Simulation summary

| Compound | Symmetry | System | Theory | Remark | Result |
|---|---|---|---|---|---|
| Na2MgCd3Al2Te8 | P1 | - | Meep, on r2SCAN with the gap of HSE06 | - | wire-grid extinction ratio at 248 nm 43.6 dB; wire-grid transmittance at 248 nm 42 % |
| LaWB₄(112̄2) surface | P6/mmm | - | r²SCAN | - | surface energy 1.32 J/m2 |
| Tl₄TiSnO₆ | P2₁/m | - | r2SCAN+U | - | volume 20.4 Å³/atom |
| FeCo₄RuBe₂₄Al₄Si₂ | P3m1 | - | r²SCAN | - | formation energy -0.31 eV/atom |
| Hf3Zr2C2 | Cm | - | r²SCAN | - | formation energy -0.65 eV/atom |
| dysprosium orthotantalate | P2/c | - | r²SCAN | - | formation energy -3.59 eV/atom |
| IrZnGa | Fdd2 | - | r²SCAN | - | magnetic moment 0.00 μB/atom |
| ordered In₀.₅Al₀.₅Sb | I4̄2d | - | r2SCAN+rVV10 | without LO-TO splitting | highest zone-center phonon 318 cm-1 |
| TbScSe₂(201) surface | C2/m | - | r²SCAN | - | surface energy 0.70 J/m2 |
| LiCu₃Ti₂O₆ | C2/m | - | r2SCAN+U | - | electronic permittivity 6.26; lowest optical vibration at Γ 19 cm⁻¹; highest vibration at Γ, with the longitudinal shift 773 cm⁻¹; lowest polar vibration 124 cm⁻¹; static birefringence 2.04 |
| CdI2-type germanium disulphide | - | - | MPB, on r2SCAN with the gap of HSE06 | the shortest wavelength that was tried | shortest wavelength at which a waveguide's dispersion is anomalous 936 nm |
| Ba₂MoO₄ | I4/mmm | - | r2SCAN, from the optical spectrum | - | plasma energy of the free electrons 2.22 eV |
| Ta₂W₃Si₁₀ | C2/m | - | r²SCAN | - | shear modulus 179 GPa; Young's modulus 421 GPa |
| Li₃Ag₂F₄ | P3̄m1 | - | r²SCAN | - | density 5.63 g/cm³; energy above competing phases 10 meV/atom; cohesive energy 3.94 eV/atom; states at Fermi level 0.03 per eV per atom |
| Zn₂PdO₃ | Immm | - | TASK | - | calculated band gap 0.00 eV |
| LaIr₃B₂(0001) surface | P6/mmm | - | r²SCAN | - | surface energy 1.79 J/m2 |
| WMoSe4 | P-6m2 | carriers: holes | a model fitted to full electron-phonon transport (PBEsol, on bands fitted to HSE06's, with spin-orbit coupling) | - | best power factor with holes, as a mean over directions, by a model fitted to full matrix elements 74 μW/(cm K²) |
| Cs₂Na₂Hf₄Ge₃O₁₆ | Cmm2 | - | r2SCANh | - | volume 20.5 Å³/atom |
| L21 Ru₂TaGa | - | - | r²SCAN | - | formation energy -0.66 eV/atom |
| BaHgGeTe4 | Ama2 | (110) surface | r²SCAN | - | surface energy 0.25 J/m2 |
| SrAg₂Sn₂ | I4/mmm | - | r²SCAN | - | formation energy -0.38 eV/atom |
| Nb₂InN | P6₃/mmc | spin-orbit: if heavy | linear response in r2SCAN | - | electron-phonon coupling λ 0.93 |
| ZrPdPt₂ | Cmcm | spin-orbit: if heavy | the Boltzmann equation for a metal (r2SCAN, scaled by Ziman's formula, with PBEsol's spin-orbit correction) | - | phonon-limited resistivity at 77 K by Ziman's formula in r2SCAN, with any correction for spin-orbit coupling 4.52 μΩ cm |
| Ta₁₈Pt₂AlSb₃ | P3̄ | - | r2SCAN+rVV10 | - | bulk modulus 211 GPa |